Simulation summary

Crystal	Case	Method	Remark	Quadrupole coupling C_Q of ¹⁷O [MHz]
amorphous InGaZnO4 of low density (5.53 g/cm³)	O atom (bonded to 2 Ga and 2 Zn; to 2 Ga and 1 Zn without the defect; 3.32 Å from the defect) at interstitial H (charge -1; as H on metal; nearest metals Zn at 1.6 Å, Ga at 2.0 Å, Zn at 3.0 Å, Zn at 3.1 Å and In at 3.2 Å)	HSE06 on r2SCAN geometries	such values missed their lab check; a learned potential made the glass; usually not the lowest form at this charge	4.57